Simulation summary

Crystal & Case & Theory & Remark & Result \\
\hline
reaction Ni(iPr-amd)2* → Ni(CH3CH(CH3)NC(CH3)NC(CH3)CH3)(iPr-amd)* + H* on Al/Ni-terminated NiAl(110) & iPr-amd: N,N'-diisopropylacetamidinate & rev-vdW-DF2 & this method missed its lab check & activation barrier from the adsorbed reactant 1.16 eV; energy of the transition state relative to the gas-phase reactant -0.91 eV \\
*SiH3N(C(CH3)(NCH3))(CH3) → *SiH2N(C(CH3)(NCH3))(CH3) + *H on NiSi(111) (Ni/Si-term.) & - & RPBE//rev-vdW-DF2 & the barrier may be too low, as DFT didn't follow the whole path; it probably has a faster way to split & activation barrier from the adsorbed reactant 0.09 eV; energy of the transition state relative to the gas-phase reactant -0.34 eV \\
the reaction Al(N(CH3)2)2(Cp)* → Al(N(CH3)2)2* + (Cp)* on Al-terminated Al3Ta(110) & - & RPBE//rev-vdW-DF2 & the barrier may be too low, as DFT didn't follow the whole path & activation barrier from the adsorbed reactant 0.98 eV; energy of the transition state relative to the gas-phase reactant -0.05 eV \\
surface reaction CH2C(O)CHNCH_ads → CH2C(O)CHNC_ads + H_ads on single-crystal Cu(111) & - & RPBE//rev-vdW-DF2 & - & activation barrier from the adsorbed reactant 1.03 eV \\
reaction Cu(hfac)2* → Cu(CF3C(O)CC(CF3)O)(hfac)* + H* on Al-terminated θ-CuAl2(001) & hfac: hexafluoroacetylacetonate & optB88-vdW//rev-vdW-DF2 & the same calculation in rev-vdW-DF2 missed its lab check; the surface itself rearranges; it probably has a faster way to split & activation barrier from the adsorbed reactant 2.13 eV; energy of the transition state relative to the gas-phase reactant -4.46 eV \\
reaction CH3CHCHC* → CH2CHCHC* + H* on Si-terminated ZrSi2(021) (axes c < a < b) & - & optB88-vdW//rev-vdW-DF2 & the same calculation in rev-vdW-DF2 missed its lab check & activation barrier from the adsorbed reactant 1.40 eV \\
CHCHCHCHCH* → CHCHCHCCH* + H* on the Si-terminated (10-11) surface of hexagonal MoSi2 & - & rev-vdW-DF2 & this method missed its lab check & activation barrier from the adsorbed reactant 0.96 eV \\
surface reaction AlHF_ads → AlH_ads + F_ads on single-crystal Ru(0001) & - & optB88-vdW//rev-vdW-DF2 & the same calculation in rev-vdW-DF2 missed its lab check & activation barrier from the adsorbed reactant 1.94 eV \\